DFT results

At the r²SCAN+D3(BJ) level, the Ge_Ga defect in tetragonal GaCd2AgSe4 in I-42m, tetragonal (1 out of 5) (remark: doubtful) shows a substitutional energy of 1.86 eV.

At the PBEsol level, a (1 0 0) slab of tetragonal CoFeCaC2 in I-4m2, tetragonal (10.2 Å slab) shows a surface formation energy of 2.30 J m⁻².

According to MS-PBEl, the (110) surface of NbRh2Al3 in P4/mmm (10.4 Å film) has an electron work function of 4.48 eV.

At the PBEsol level, Ni7Al in Fm-3m shows a near-Fermi-level density of states (DOS, window half-width ≈ 0.4 eV) of 1.288 states/eV per atom, a degree of spin polarisation around E_F of -36.65 % and a highest spin magnetic moment among all atomic sites of 0.455 μB.

According to PBEsol, the P_C defect in triclinic KCN6O2 in P-1, triclinic (1 out of 4) has a substitutional energy of 1.64 eV.

According to r²SCAN+rVV10, a (1 0 0) slab of tetragonal Sn2Co in I4/mcm, tetragonal (9.4 Å slab) has an electron work function of 4.44 eV.

At the r²SCAN level, Ti4Mo in I4/m shows a near-Fermi-level density of states (DOS, window half-width ≈ 0.2 eV) of 1.491 states/eV per atom.

At the HSE06 level, a (1 0 1) slab of tetragonal Au4PtY5 in P4/mmm, tetragonal (13.9 Å slab) shows an electron work function of 3.35 eV.

At the PBEsol level, a (10-11) slab of rhombohedral Pd2PtGe4 in R-3m, rhombohedral (13.5 Å slab) shows a calculated energy gap of 0.00 eV.

According to LDA, Ga substituting for Ge (6-fold site) in SrGe2O5 in C2/c (1 in 8) has a total spin moment per cell of 1 μB and a highest spin magnetic moment among all atomic sites of 0.271 μB.

According to HSE06, a (1 1 0) slab of tetragonal AlRuMo in I4mm, tetragonal (6.2 Å slab) (remark: doubtful: it includes the strain energy of another functional's geometry) has a surface formation energy of 2.66 J m⁻².

At the r²SCAN level, Ba2AuO4 in I4/mmm shows a near-Fermi-level density of states (DOS, window half-width ≈ 0.2 eV) of 0.077 states/eV per atom.